* beta-Si3N4 (space group P63/m), V_Si–C_Si pair, charge -4, C1 symmetry, local vibrational mode: the 2nd highest of 2 found about its light atoms, in a phonon gap: DFT (r2SCAN) (remark: the structure may be metastable in r2SCAN; further local modes may be missing; may lie within the host's longitudinal optical band) proportion of the vibrational mode's kinetic energy localised on the carbon of the defect 0.37, squared amplitude of the normalised mass-weighted eigenvector on one N atom at a distance of 1.49 Å from the defect C 0.11, fraction of the mode's kinetic energy on a nearby Si atom (larger contribution of 2 such atoms) 0.09, fraction of the mode's kinetic energy on a nearby Si atom (smaller contribution of 2 such atoms) 0.08, squared amplitude of the normalised mass-weighted eigenvector on one N atom at a distance of 1.50 Å from the defect C 0.06, squared amplitude of the normalised mass-weighted eigenvector on one N atom at a distance of 1.25 Å from the defect C 0.05
* Si, V_Si–B_Si pair, charge +1, C3v symmetry, local vibrational mode: the only one, 2-fold degenerate: DFT (r2SCAN) proportion of the vibrational mode's kinetic energy localised on the boron of the defect 0.78, fraction of the mode's kinetic energy on a Si atom 2.04 Å from the defect's B atom (largest fraction among 3 such atoms) 0.07, fraction of the mode's kinetic energy on a Si atom 2.04 Å from the defect's B atom (2nd largest fraction among 3 such atoms) 0.07, squared amplitude of the normalised mass-weighted eigenvector on a Si atom 2.04 Å from the defect B, 3rd largest of 3 such values 0.07
* zinc-blende GaAs (space group F-43m), Be on Ga's site next to interstitial H, charge 0, C3v symmetry, local vibrational mode: the 2nd highest of 4, 2-fold degenerate: DFT (r2SCAN) proportion of the vibrational mode's kinetic energy localised on the beryllium of the defect 0.90, proportion of the vibrational mode's kinetic energy localised on the hydrogen of the defect 0.03, fractional contribution to the mode's kinetic energy from the largest contributor of 3 arsenic atoms 2.23 Å from the defect's beryllium 0.02, kinetic energy distribution (KED) fraction for the 2nd most contributing of 3 As atoms located 2.23 Å from the defect Be 0.02, fraction of the mode's kinetic energy on an As atom 2.23 Å from the defect's Be (3rd largest fraction among 3 such atoms) 0.02
* 2H-MoS2 (space group P63/mmc), H_i–Cl_S pair, 2H polytype, at the measured lattice, charge 0, Cs symmetry, local vibrational mode: the highest of 5, mainly a stretch of Mo-H: DFT (r2SCAN) proportion of the vibrational mode's kinetic energy localised on the hydrogen of the defect 0.99, inclination to the c axis of the motion of the hydrogen atom in the defect 42 degrees
* monoclinic HfO2 (space group P21/c), Sn on Hf's site next to interstitial O, charge +1, C1 symmetry, local vibrational mode: the only one, mainly a stretch of O-O: DFT (r2SCAN) fraction of the mode's kinetic energy on one O atom 1.40 Å from the defect O atom 0.53, proportion of the vibrational mode's kinetic energy localised on the oxygen of the defect 0.44
* HfZrO4 (space group Pc), H_i–V_O pair, polar orthorhombic phase, Hf and Zr in alternate (001) planes, charge +1, at a 3-fold site of O, C1 symmetry, local vibrational mode: the 2nd highest of 3: DFT (r2SCAN) (remark: the H fills the vacancy; the structure may be metastable in r2SCAN) proportion of the vibrational mode's kinetic energy localised on the hydrogen of the defect 0.93
* 4H-SiC (space group P63mc), As on Si's site next to interstitial H, 4H polytype, charge 0, Cs symmetry, local vibrational mode: the highest of 3: DFT (r2SCAN) proportion of the vibrational mode's kinetic energy localised on the hydrogen of the defect 0.95, inclination to the c axis of the motion of the hydrogen atom in the defect 52 degrees
* zinc blende SiGe, B_i center, an ordered alloy, charge +1, C3v symmetry, local vibrational mode: the 3rd highest of 3 found about its light atoms, mostly of atoms other than the defect's B, 2-fold degenerate, in a phonon gap: DFT (r2SCAN) (remark: the structure may be metastable in r2SCAN; further local modes may be missing) squared amplitude of the normalized mass-weighted eigenvector on a Si atom 2.02 Å from the defect B 0.41, proportion of the vibrational mode's kinetic energy localised on the boron of the defect 0.05, fraction of the mode's kinetic energy on a nearby Ge atom (larger contribution of 2 such atoms) 0.05, fraction of the mode's kinetic energy on a nearby Ge atom (smaller contribution of 2 such atoms) 0.05, fraction of the mode's kinetic energy on a nearby Si atom (larger contribution of 2 such atoms) 0.04, fraction of the mode's kinetic energy on a nearby Si atom (smaller contribution of 2 such atoms) 0.04
* GaN, P_N center, charge 0, C3v symmetry, local vibrational mode: the highest of 2, 2-fold degenerate, in a phonon gap: DFT (r2SCAN) proportion of the vibrational mode's kinetic energy localised on the phosphorus of the defect 0.73, fraction of the mode's kinetic energy on a Ga atom 2.20 Å from the defect's P atom (largest fraction among 3 such atoms) 0.09, squared amplitude of the normalized mass-weighted eigenvector on a Ga atom 2.21 Å from the defect P 0.07, fraction of the mode's kinetic energy on a Ga atom 2.20 Å from the defect's P atom (2nd largest fraction among 3 such atoms) 0.03, squared amplitude of the normalised mass-weighted eigenvector on a Ga atom 2.20 Å from the defect P, 3rd largest of 3 such values 0.03
* cubic BAs (space group F-43m), H_i–H_i pair, charge 0, C3v symmetry, local vibrational mode: the 2nd highest of 6, mainly a stretch of As-H: DFT (r2SCAN) (remark: the cell may be too small) fraction of the mode's kinetic energy on the defect H atom nearest to As 0.98, angle relative to ⟨111⟩ at which the defect's hydrogen closest to arsenic vibrates 0 degrees
* InGaZnO4 (space group P2/m), Si_Ga–Li_Zn pair, Ga and Zn ordered in rows, charge 0, C1 symmetry, local vibrational mode: the 3rd highest of 4, mostly of atoms other than the defect's Si: DFT (r2SCAN) squared amplitude of the normalised mass-weighted eigenvector on one O atom at a distance of 1.69 Å from the defect Si 0.45, squared amplitude of the normalised mass-weighted eigenvector on one O atom at a distance of 1.67 Å from the defect Si 0.27, kinetic energy distribution (KED) fraction for the more strongly contributing of 2 O atoms located 1.64 Å from the defect Si 0.11, fractional contribution to the mode's kinetic energy from the smaller contributor of 2 oxygen atoms 1.64 Å from the defect's silicon 0.08, proportion of the vibrational mode's kinetic energy localised on the silicon of the defect 0.06
* wurtzite ZnO (space group P63mc), F on O's site next to N on O's site, charge 0, Cs symmetry, local vibrational mode: the 2nd highest of 4: DFT (r2SCAN) proportion of the vibrational mode's kinetic energy localised on the nitrogen of the defect 0.84, kinetic energy fraction of the mode localized on the larger contributor of the 2 Zn neighbors at 1.91 Å from the defect N 0.04, kinetic energy fraction of the mode localized on the smaller contributor of the 2 Zn neighbors at 1.91 Å from the defect N 0.04, inclination to the c axis of the motion of the nitrogen atom in the defect 89 degrees
* quartz (SiO2) (space group P3221), Cu_i–C_Si pair, charge +2, C1 symmetry, local vibrational mode: the highest of 2: DFT (r2SCAN) proportion of the vibrational mode's kinetic energy localised on the carbon of the defect 0.67, squared amplitude of the normalised mass-weighted eigenvector on one O atom at a distance of 1.27 Å from the defect C 0.23, squared amplitude of the normalised mass-weighted eigenvector on one O atom at a distance of 1.28 Å from the defect C 0.06, inclination to the c axis of the motion of the carbon atom in the defect 37 degrees
* AlN, O_N–B_Al pair, charge +1, Cs symmetry, local vibrational mode: the highest of 2: DFT (r2SCAN) proportion of the vibrational mode's kinetic energy localised on the boron of the defect 0.57, fractional contribution to the mode's kinetic energy from the largest contributor of 3 nitrogen atoms 1.53 Å from the defect's boron 0.13, kinetic energy distribution (KED) fraction for the 2nd most contributing of 3 N atoms located 1.53 Å from the defect B 0.07, fraction of the mode's kinetic energy on an N atom 1.53 Å from the defect's B (3rd largest fraction among 3 such atoms) 0.04, inclination to the c axis of the motion of the boron atom in the defect 70 degrees
* alpha-Al2O3 (space group R-3c), Zr on Al's site next to interstitial H, charge -1, C3 symmetry, local vibrational mode: the highest of 2, mainly a stretch of Zr-H: DFT (r2SCAN) proportion of the vibrational mode's kinetic energy localised on the hydrogen of the defect 0.99, inclination to the c axis of the motion of the hydrogen atom in the defect 2 degrees
* monoclinic ZrO2 (space group P21/c), C_O center, charge +3, at a 3-fold site of O, C1 symmetry, local vibrational mode: the 2nd highest of 2, mainly a stretch of O-C: DFT (r2SCAN) proportion of the vibrational mode's kinetic energy localised on the carbon of the defect 0.65, squared amplitude of the normalised mass-weighted eigenvector on one O atom at a distance of 1.40 Å from the defect C 0.27, squared amplitude of the normalised mass-weighted eigenvector on one O atom at a distance of 1.38 Å from the defect C 0.04